{"compound": "Cu2SnTe3(010) (Imm2) contact on GeS(100) (Pnma)", "method": "r2SCAN+rVV10 with HSE06 band edges", "remark": "this method failed a lab check: a barrier's change between two metals on one substrate", "E_c − E_F at the interface [eV]": 0.94, "E_F − E_v at the interface [eV]": 0.75}
{"compound": "TiTe2/1L-arsenene contact", "method": "r2SCAN+rVV10 with HSE06 band edges", "remark": "this method failed a lab check: a barrier's change between two contacts, against spectra", "E_c − E_F at the interface [eV]": 1.288, "E_F − E_v at the interface [eV]": 0.816}
{"compound": "Au3Cu/AlGaN2(10-10) Schottky junction", "method": "r2SCAN with HSE06 band edges", "remark": "this method failed its lab check", "E_c − E_F at the interface [eV]": 2.14, "E_F − E_v at the interface [eV]": 2.05}
{"compound": "NiSi(111) (Pnma) contact on KPrS2(10-14) (R-3m)", "method": "r2SCAN+rVV10 with HSE06 band edges", "remark": "this method failed a lab check: a barrier's change between two metals on one substrate; 4f levels left out", "E_c − E_F at the interface [eV]": 1.01, "E_F − E_v at the interface [eV]": 2.07}
{"compound": "Sb2Te(0001) (P-3m1) contact on SiS2(100) (Ibam)", "method": "r2SCAN+rVV10 with HSE06 band edges", "remark": "this method failed a lab check: a barrier's change between two metals on one substrate", "E_c − E_F at the interface [eV]": 0.95, "E_F − E_v at the interface [eV]": 2.92}
{"compound": "amorphous Y0.7Ti0.3O1.65 on GaN", "method": "r2SCAN with hybrid band edges", "remark": "a learned potential made the glass; this method failed a lab check: barrier for electrons", "ΔE_c (Y0.7Ti0.3O1.65 relative to GaN) [eV]": 1.311}
{"compound": "YIr on β-Ga2O3(001)", "method": "r2SCAN with HSE06 band edges", "remark": "this method failed its lab check", "E_c − E_F at the interface [eV]": 0.01, "E_F − E_v at the interface [eV]": 4.18}
{"compound": "CuAl2/Cd2SeTe(110) Schottky junction", "method": "r2SCAN with HSE06 band edges", "remark": "this method failed its lab check", "E_c − E_F at the interface [eV]": -0.09, "E_F − E_v at the interface [eV]": 1.18}